Simulation summary

Within DFT (PBE), beta-Cu2HgI4 (space group I-42m) is found to have a hole conductivity effective mass (directional harmonic mean) of 0.444 m₀.